formula, symmetry, system, method, remark, result
SnSi4, Cm, "neutral Sn-on-Si antisite (site 4 of 5), 30-atom cell, Sn-rich", GGA-PBEsol, -, formation energy E_f 0.5 eV
Sr3Mg2Au4Ga2, P-3m1, "neutral Au vacancy (4-fold site), 33-atom cell", WC, -, density of states N(E) averaged over approximately EF ± 0.4 eV 0.532 states/eV per atom
La2Pd4ZnAl3, C222, "Ba substitutional on La (Ba_La), on 1 of 8 sublattice sites", vdW-DF2, doubtful: it includes the strain energy of another functional's geometry, substitutional energy 0.3 eV
Sr6Si2SO, C2/m, -, GGA-PBEsol, -, polycrystalline shear modulus in the Voigt-Reuss-Hill approximation 18.54 GPa; Hill-averaged Young's modulus 48.36 GPa; largest normal-mode wavenumber at the simulation cell's Brillouin-zone center 315.3 1/cm; VRH Poisson's ratio 0.304; longitudinal sound velocity vl (polycrystalline) 4.258 km s⁻¹; isotropic aggregate VS 2.258 km s⁻¹
TlHCl2, P21/m, "nanosheet, thickness of 2 layers", r2SCAN+rVV10, -, cleavage energy Ecl 0.2 J m-2
Li2B2S5, Cmcm, "Bi substitutional on S (Bi_S) (site 1 of 3), on 1 of 30 sublattice sites", r²SCAN, -, total spin moment ms of the cell 1 Bohr magnetons; largest local spin magnetic moment μ_spin 0.174 Bohr magnetons
ordered W0.5Mo0.5Pd2, P4/mmm, "(110) slab, 7.7 Å thick", HSE, -, WF 4.5 eV
Y2Pd4Sn, R-3m, "(10-11) slab, 3.9 Å thick", WC, -, WF 3.7 eV
CoTeMoO6, -, "neutral Co vacancy defect (Vac_Co) in a sheet, supercell of 36 atoms", TASK, not the ground state, total spin moment ms of the cell 11 Bohr magnetons; largest local spin magnetic moment μ_spin 3.059 Bohr magnetons
Co6Ni7Cu, P3m1, -, r2SCAN+rVV10, -, density of states N(E) averaged over approximately EF ± 0.4 eV 0.901 states/eV per atom; spin polarization ratio near the Fermi energy -69.01 %; largest local spin magnetic moment μ_spin 1.980 Bohr magnetons
CsSrSb, P4/nmm, -, DD-RSH-CAM, -, theoretical band gap Eg 2.2 eV
YbAg2Si2, I4/mmm, "(100) slab, 8.3 Å thick", HISS, doubtful, density of states N(E) averaged over approximately EF ± 0.2 eV 0.281 states/eV per atom
ordered KTa0.5Nb0.5O3, Cm, "Zr substitutional on Nb (Zr_Nb), on 1 of 4 sublattice sites", N12, doubtful: it includes the strain energy of another functional's geometry, substitutional energy 0.3 eV
La2Ir4NiGe3, P-4m2, -, r²SCAN, -, density of states N(E) averaged over approximately EF ± 0.4 eV 0.614 states/eV per atom
LaIrGe2, Cmcm, "(001) slab, 8.7 Å thick", HSE, doubtful: it includes the strain energy of another functional's geometry, specific surface energy 1.2 J m-2
Mn3Pd7, C2/m, "(100) surface, 20.3 Å film", DFT-LDA, not the ground state, net magnetic moment μ 1.4 μB/atom
ordered In0.75Ga0.25Se0.5S0.5, Cm, "neutral In vacancy defect (Vac_In) (next to 1 Ga, 1 S and 2 Se), 24 atoms per supercell, pure elements as reference", r2SCAN+D3(BJ), -, formation energy E_f 3.3 eV
Tl2MnSiSe4, I-42m, "(100) slab, 7.9 Å thick", vdW-DF-cx, not the ground state, largest local spin magnetic moment μ_spin 4.428 Bohr magnetons
CaAu4Ag2, I4/mmm, "(101) slab, 12.8 Å thick", r2SCAN-L, doubtful: it includes the strain energy of another functional's geometry, specific surface energy 0.8 J m-2
V2Al, I4/mmm, "neutral vanadium-on-Al antisite, supercell of 27 atoms", GGA-PBEsol, -, density of states N(E) averaged over approximately EF ± 0.4 eV 1.043 states/eV per atom
Sc4IrCu2In, R-3m, "(11-20) slab, 11.6 Å thick", HSE, -, theoretical band gap Eg 0.0 eV
BaAg2BSe4, I-42m, "neutral Ag vacancy, 32-atom cell", GGA-PBEsol, -, density of states N(E) averaged over approximately EF ± 0.4 eV 0.360 states/eV per atom
FeSi4As2P2, P1, -, SevenNet-l3i5 (machine-learned potential), -, enthalpy of mixing ΔH_mix from the P1 end members FeSi4P4 and FeSi4As4 4.904 meV per atom
Cu2CoBr4, I-42m, "(101) slab, 14.8 Å thick", HISS, -, net magnetic moment μ 0.4 μB/atom